First-principles data

ZrMn6AlIn3Sn2 (P-6m2) was studied in PET-OMat-S (machine-learned potential), where its heat of formation equals -0.03 eV per atom. Within DFT-r2SCAN, CaBe2Ge2-type YIr2Si2 is found to have a D(E) averaged from about 0.4 eV below to about 0.4 eV above EF of 0.439 states/eV per atom. Within evGW@r²SCAN, a neutral Te vacancy (next to 4 Cd) in Cd3Hg2Se2Te3 (Cm) (30-atom cell) is found to have a theoretical widest band gap in the vicinity of the Fermi level of 1.476 eV and a theoretical occupied-unoccupied gap of 1.476 eV. Within DFT-r2SCAN, SnNi2Se3(0001) surface (P-3m1) (film thickness 10.1 Å) is found to have a D(E) averaged from about 0.2 eV below to about 0.2 eV above EF of 0.640 states/eV per atom. BaZnAl2(11-20) surface (R-3m) (film thickness 8.6 Å) was studied in DFT-HSE06, where its theoretical band-gap energy equals 0.00 eV. Substitutional Si on the Al site (site 2 of 2) in BaAl4O7 (C2/c) (sublattice concentration 1/8) was studied in DFT-HSE06 (remark: doubtful: it includes the strain energy of another functional's geometry), where its substitutional energy equals 3.45 eV. cotunnite-type EuCl2(010) surface (film thickness 6.6 Å) was studied in DFT-PBEsol, where its ⟨dNN⟩ equals 2.793 angstrom, its separation of the film's two opposite outermost atomic planes equals 6.600 angstrom and its minimum nearest-neighbour distance equals 2.712 angstrom. Sr substituting for Hf in Hf3Zn3N (Fd-3m) (1 in 12) was studied in DFT-r2SCAN, where its lattice parameter a equals 12.06 angstrom, its average of the 2 shortest interatomic distances from the doping site equals 2.475 angstrom and its change in average atomic volume equals 3.026 %.